DFT results

With LAK on r²SCAN geometries, we obtain for an In atom (bonded to 5 O at 2.04 to 2.26 Å) in InGaZnO$_{4}$ (amorphous, low density, 5.24 g/cm³) (quenched sample no. 5, free of defects) (remark: such values missed their lab check, which had only other elements; a learned potential made the glass) a quadrupole coupling constant C_Q of ¹¹⁵In of 266 MHz.

Calculations on an In atom (bonded to 5 O; 2.97 Å from the defect) at interstitial H (charge -1; as H on metal; nearest metals In at 1.7 Å, Ga at 2.9 Å, In at 3.0 Å, In at 3.4 Å and In at 3.4 Å) in amorphous InGaZnO_x (In/Ga/Zn molar ratio 3/1/2) with LAK on r²SCAN geometries (remark: such values missed their lab check, which had only other elements; a learned potential made the glass; usually not the lowest form at this charge) yield a quadrupole coupling constant C_Q of ¹¹⁵In of -209 MHz.

With r2SCAN, we obtain for an In atom (bonded to 5 O and 1 H; to 6 O without the defect; 2.16 Å from the defect) at an O vacancy holding two H (charge 0; as two H on metals; the missing O was bonded to 4 In; nearest metals In at 2.1 Å, In at 2.2 Å, In at 2.6 Å, In at 2.6 Å and In at 3.3 Å) in amorphous InGaZnO_x (In/Ga/Zn molar ratio 4/2/3) (remark: such values missed their lab check, which had only other elements; a learned potential made the glass) a quadrupole coupling constant C_Q of ¹¹⁵In of -187 MHz and a quadrupolar asymmetry of 0.56.

Calculations on an In atom (bonded to 6 O at 2.12 to 2.21 Å) in amorphous InGaZnO_x (In/Ga/Zn molar ratio 5/1/3) (quenched sample no. 1, free of defects) with HSE06 on r²SCAN geometries (remark: such values missed their lab check, which had only other elements; a learned potential made the glass) yield a quadrupole coupling constant C_Q of ¹¹⁵In of -178 MHz.

Calculations on an In atom (bonded to 5 O at 2.07 to 2.40 Å) in amorphous InGaZnO_x (In/Ga/Zn molar ratio 2/1/1) (quenched sample no. 1, free of defects) with r2SCAN (remark: such values missed their lab check, which had only other elements; a learned potential made the glass) yield a quadrupole coupling constant C_Q of ¹¹⁵In of 172 MHz and a quadrupolar asymmetry of 0.82.

With HSE06 on r²SCAN geometries, we obtain for an In atom (bonded to 4 O; to 5 O without the defect; 2.71 Å from the defect) at an O vacancy (charge +2; the missing O was bonded to 3 In and 1 Zn; nearest metals Zn at 2.3 Å, In at 2.3 Å, In at 2.4 Å, In at 2.7 Å and Zn at 3.1 Å) in amorphous InGaZnO_x (In/Ga/Zn molar ratio 10/1/1) (remark: such values missed their lab check, which had only other elements; a learned potential made the glass) a quadrupole coupling constant C_Q of ¹¹⁵In of 284 MHz.

Calculations on an In atom (bonded to 6 O; 3.83 Å from the defect) at an O vacancy (charge +2; the missing O was bonded to 3 In; nearest metals In at 2.5 Å, In at 2.9 Å, In at 3.2 Å, In at 3.6 Å and In at 3.8 Å) in amorphous In2O3 with HSE06 on r²SCAN geometries (remark: such values missed their lab check, which had only other elements; a learned potential made the glass; includes a lasting rearrangement of the glass) yield a quadrupole coupling constant C_Q of ¹¹⁵In of -58 MHz.

With r2SCAN, we obtain for an In atom (bonded to 5 O at 2.09 to 2.24 Å) in amorphous InGaZnO_x (In/Ga/Zn molar ratio 2/2/1) (quenched sample no. 8, free of defects) (remark: such values missed their lab check, which had only other elements; a learned potential made the glass) a quadrupole coupling constant C_Q of ¹¹⁵In of 193 MHz and a quadrupolar asymmetry of 0.81.